First-principles data

We ran rev-vdW-DF2 on the reaction Rh(CH3NC(CH3)NCH2)* → Rh* + CH3NC(CH3)NCH2* on Rh(111) (remark: this method missed its lab check) and found that its activation energy from the adsorbed reactant is 0.32 eV.
When the reaction SiH2Br* → SiH2* + Br* on Si-terminated ZrSi2(021) (axes c < a < b) is calculated with r²SCAN+rVV10//rev-vdW-DF2 (remark: the same calculation in rev-vdW-DF2 missed its lab check), the activation energy from the adsorbed reactant is 0.46 eV.
We ran rev-vdW-DF2 on TiH(NH2)Cl* → Ti(NH2)Cl* + H* on N/Ti-terminated TiN(100) (remark: this method missed its lab check) and found that its activation energy from the adsorbed reactant is 1.23 eV.
We ran rev-vdW-DF2 on the surface reaction BN(CH3)2_ads → N(CH3)2_ads + B_ads on single-crystal Mo(321) (remark: this method missed its lab check) and found that its activation energy from the adsorbed reactant is 1.22 eV.